At the r²SCAN level, the fluorine-on-oxygen substitutional defect in InGaZnO₄ (amorphous, 3 K/ps cooling) (charge +1, as a fluoride ion, with F bonded to Ga at 1.92 Å, In at 2.19 Å, In at 2.40 Å) (remark: a learned potential made the glass) shows a highest harmonic wavenumber of the defect's atoms, with the host held of 419 cm-1 and a Bader charge of that F of -0.79 e.